Simulation summary

BiSbS3, sheet | revPBE+D3(BJ) | electron affinity χ 4.8 eV
In2Sb2S3Te2Se, sheet, at the lattice parameters of Bi2Sb2S3Te2Se | GGA-PBEsol (remark: doubtful) | electron affinity χ 4.3 eV
BiSb3Se6, sheet | HSE06@PBE | electron affinity χ 4.7 eV
Mg2PbBr6, sheet | GGA-PBEsol | electron affinity χ 3.5 eV
MoS2, sheet, biaxially strained in plane by -1.2% | WC | electron affinity χ 4.0 eV
In3Al2GaSe4Te2, sheet, +3% uniaxial strain along the shortest lattice vector, other dimensions fixed | PBE0@PBE | electron affinity χ 3.6 eV
Si3H, sheet | BLYP | electron affinity χ 3.4 eV
B2PN, sheet, biaxially strained in plane by -1.5% | WC | electron affinity χ 3.1 eV